Calculations on MgTiCu4 (Cmmm, no. 65) with hybrid DFT (HSE06) yield a bulk modulus of 114 GPa. With DFT (LDA), we obtain for HfCuSn (P63mc) (remark: doubtful: it includes the strain energy of another functional's geometry) a formation energy of -0.3 eV/atom. With PET-OMAD-S (machine-learned potential), we obtain for W2CuAl (Pmmm, no. 47) a volume of 14 Å³/atom. Calculations on ScGaZnO4 (R3m) with DFT (r2SCAN) yield a lattice constant a of 3.271 Å, a lattice constant c of 25.52 Å, a density of 5.141 g/cm³, a mean distance to the nearest neighbour of 1.964 Å, a shortest distance from Zn to its first shell of neighbours of 1.955 Å and a longest distance from Zn to its first shell of neighbours of 1.987 Å.